DFT results

compound	symmetry	functional	ωLO,max [cm⁻¹]
hocartite (Ag2FeSnS4)	-	r2SCAN and PBEsol+U	334
SrZn2Ti2O7	Imm2	r2SCAN	816
Nd2SiO4Se	No. 57	r2SCAN	978
lanthanum(III) tungstate	No. 15	r2SCAN	975
V6O7F5	No. 1	r2SCAN+U and HSE06	785
PbTaF7	No. 11	r2SCAN	661
arsenic pentoxide	No. 92	r2SCAN	956
Ba3In2O5F2	I4/mmm	r2SCAN	705